First-principles data

formula	system	method	¹⁷O Fermi contact term [MHz]	anisotropic part b of the ¹⁷O hyperfine interaction (A∥ = a_iso + 2b) [MHz]	¹⁷O quadrupole coupling constant [MHz]	net spin within the atom's Voronoi cell [electrons]
baddeleyite-type HfO2	oxygen–tungsten complex (O_i–W_Hf), charge -1, spin 1/2, about C1 symmetry, nucleus: O with 1 W at 1.96 Å and 3 Hf at 2.18 to 2.83 Å, 1.96 Å from the atom with the most spin	PBEsol on HSE06 geometries	-0.71	-6.03	-3.25	0.037